Computed values

According to HISS + transition-state theory with r²SCAN prefactors, vacant O site in low-density amorphous InGaZnO₄ (mass density 5.24 g/cm³) (168-atom model no. 6) (remark: a learned potential made the glass; not checked against measurements; corrected for the glass's own relaxation) has a log D (base 10, D in cm²/s) at 100 °C with E_F pinned at the CBM and trapping in the 0 charge state of -38.2, a log D (base 10, D in cm²/s) at 200 °C with E_F pinned at the CBM and trapping in the 0 charge state of -30.0, a log D (base 10, D in cm²/s) at 300 °C with E_F pinned at the CBM and trapping in the 0 charge state of -24.6 and a log D (base 10, D in cm²/s) at 400 °C with E_F pinned at the CBM and trapping in the 0 charge state of -20.8.